Computed values

When aqueous [Ru(C9H6NO)(H2O)4]²⁺ (octahedral, doublet, ligand bound by 1 phenolic O and 1 ring N; ligand, in any protonation state: 8-hydroxyquinolinate) is calculated with B3LYP-D4/C-PCM with no outer waters, the bond length from Ru to the ligand's phenolic O is 1.943 Å, the d(Ru–N_ring) is 2.035 Å, the d_min(Ru–OH2) is 2.061 Å and the max. ruthenium–water bond length r(Ru–Ow) is 2.151 Å. We ran r2SCAN-D4//ωB97X-D3(BJ) on gas-phase dissociative attachment (e + CF3OH → OH⁻ + CF3) (parent molecule: trifluoromethanol) (remark: not checked against measurements) and found that its thermochemical threshold at 0 K is 3.00 eV. We ran HSE06+D3(BJ)//r2SCAN+rVV10 on a single W adatom on Si0.5Ge0.5(100)-(2×1), with one H on each dimer atom (including any reaction with the surface) (remark: the same calculation in r2SCAN+rVV10 missed its lab check; it reacts with the surface, and a lower structure may well be missing) and found that its Eb = E_slab + E_atom − E_slab+atom is 4.01 eV. When the gas-phase reaction WOCl4 + H2O → WOCl3(OH) + HCl is calculated with ωB97M(2)//PBE0-D3(BJ) (remark: not checked against measurements), the ΔH_rxn at 298 K is 0.6 kJ mol⁻¹.